Calculated properties

Within optPBE-vdW, Pt3S2SeOTe2 (Cm, no. 8) is found to have an electronic DOS in a window of about ±0.4 eV centered on the Fermi energy of 0.209 states/eV per atom and an excess enthalpy over a mechanical mixture of Cm Pt3S2Se2Te2 and Cm Pt3S2O2Te2 of 12.73 meV per atom.
Bi2NiIn2Ag (F222, no. 22) was studied in DFT (LDA), where its electronic DOS in a window of about ±0.4 eV centered on the Fermi energy equals 0.485 states/eV per atom.
MnWNbTa (Imm2, no. 44) was studied in DFT (LDA), where its electronic DOS in a window of about ±0.4 eV centered on the Fermi energy equals 0.646 states/eV per atom.
Within DFT (LDA), ordered Mg0.6Zn0.4 (Immm, no. 71) is found to have an electronic DOS in a window of about ±0.4 eV centered on the Fermi energy of 0.312 states/eV per atom.
Within HSEsol, Ga2InZr6N3 (C2/m, no. 12) (in the unit cell of Zr6AlGa2N3) is found to have an electronic DOS in a window of about ±0.4 eV centered on the Fermi energy of 0.306 states/eV per atom.
Within OFR2, Ti6FeRuRh4 (I4/mmm) is found to have an electronic DOS in a window of about ±0.4 eV centered on the Fermi energy of 0.909 states/eV per atom.
Within DFT (r2SCAN), ZnCuPd2 (Cmmm, no. 65) is found to have an electronic DOS in a window of about ±0.4 eV centered on the Fermi energy of 0.223 states/eV per atom and a Γ-point frequency of the computational cell's topmost phonon branch of 226.1 cm-1.
ordered SnMoS0.5Se3.5 (P3m1, no. 156) (in the unit cell of Ti2Mo2SSe7) was studied in hybrid DFT (HSE06), where its electronic DOS in a window of about ±0.4 eV centered on the Fermi energy equals 0.247 states/eV per atom.
SnAgSc (Imm2, no. 44) (in the unit cell of ScAgGa) was studied in DFT (r2SCAN), where its electronic DOS in a window of about ±0.4 eV centered on the Fermi energy equals 0.499 states/eV per atom and its Γ-point frequency of the computational cell's topmost phonon branch equals 269.8 cm-1.
Within hybrid DFT (HSE06), NbTi3C2 (R-3m, no. 166) is found to have an electronic DOS in a window of about ±0.4 eV centered on the Fermi energy of 0.526 states/eV per atom.
VHfN2 (P-6, no. 174) (in the unit cell of NbVN2) was studied in rev-vdW-DF2, where its electronic DOS in a window of about ±0.4 eV centered on the Fermi energy equals 0.586 states/eV per atom.
Within SCAN, Ta2ZrSiC2 (P63mc, no. 186) is found to have an electronic DOS in a window of about ±0.4 eV centered on the Fermi energy of 0.339 states/eV per atom.
La3Te2S (C2/m, no. 12) was studied in hybrid DFT (HSE06), where its electronic DOS in a window of about ±0.4 eV centered on the Fermi energy equals 0.508 states/eV per atom.
Within WC, CoCu2SiSe4 (Fmm2, no. 42) is found to have an electronic DOS in a window of about ±0.4 eV centered on the Fermi energy of 0.424 states/eV per atom and a largest local magnetic moment (spin contribution) of 1.902 μ_B.
Within optB86b-vdW, Pt5PdCo2 (I4/mmm, no. 139) is found to have an electronic DOS in a window of about ±0.4 eV centered on the Fermi energy of 1.402 states/eV per atom, a near-EF spin polarization of -46.47 % and a largest local magnetic moment (spin contribution) of 1.923 μ_B.
ordered SrCdSi0.25Ge0.75 (I4mm, no. 107) (in the unit cell of Ca4Cd4SiGe3) was studied in DFT (LDA), where its electronic DOS in a window of about ±0.4 eV centered on the Fermi energy equals 0.268 states/eV per atom.
Within DFT (PBEsol), CsCl-type RuSi (Pm-3m) is found to have an electronic DOS in a window of about ±0.4 eV centered on the Fermi energy of 0.162 states/eV per atom, a Hill shear modulus of 124.6 GPa, an E_Hill of 325.4 GPa, a C11 of 550.0 GPa, a C12 of 144.4 GPa and a C44 of 88.94 GPa.
ordered YSn0.25Ge0.75 (Cm, no. 8) was studied in DFT (PBEsol), where its electronic DOS in a window of about ±0.4 eV centered on the Fermi energy equals 0.523 states/eV per atom, its Γ-point frequency of the computational cell's topmost phonon branch equals 214.4 cm-1 and its excess enthalpy over a mechanical mixture of Cmcm YSn and Cmcm YGe equals 27.77 meV per atom.
Within N12, In3Cd2NaBa6 (Immm, no. 71) (+2% (010) biaxial strain) is found to have an electronic DOS in a window of about ±0.4 eV centered on the Fermi energy of 0.843 states/eV per atom, an E_strain of 2.940 meV per atom and a mean biaxial stress (tension positive) of 0.597 GPa.
Sn8Au2NiCo (I4/mmm, no. 139) was studied in AM05, where its electronic DOS in a window of about ±0.4 eV centered on the Fermi energy equals 0.496 states/eV per atom.
Within TASK, NiCoFe2 (F222, no. 22) is found to have an electronic DOS in a window of about ±0.4 eV centered on the Fermi energy of 0.682 states/eV per atom, a near-EF spin polarization of -66.29 % and a largest local magnetic moment (spin contribution) of 2.965 μ_B.
Within DFT (r2SCAN), ordered In1.25Al0.75NSb (R3m, no. 160) is found to have an electronic DOS in a window of about ±0.4 eV centered on the Fermi energy of 0.259 states/eV per atom.
Within DFT (PBEsol), Pt5IrNb2 (I4/mmm, no. 139) is found to have an electronic DOS in a window of about ±0.4 eV centered on the Fermi energy of 0.925 states/eV per atom, a Hill shear modulus of 116.2 GPa, an E_Hill of 307.7 GPa, a Γ-point frequency of the computational cell's topmost phonon branch of 173.2 cm-1, an excess enthalpy over a mechanical mixture of Pm-3m NbIr3 and Pm-3m NbPt3 of -8.533 meV per atom and a ν_VRH of 0.324.
Nb6C2ON3 (Cm, no. 8) (+2.4% (001) biaxial strain) was studied in hybrid DFT (HSE06), where its electronic DOS in a window of about ±0.4 eV centered on the Fermi energy equals 0.119 states/eV per atom, its E_strain equals 23.02 meV per atom and its mean biaxial stress (tension positive) equals 13.06 GPa.